DFT-r2SCAN gives the substitutional Ta-P pair (both on Cu sites) in cubic Cu (Fm-3m, #225) (108-atom host supercell) a Ta–P interatomic distance (most energetically favourable geometry identified) of 2.52 Å.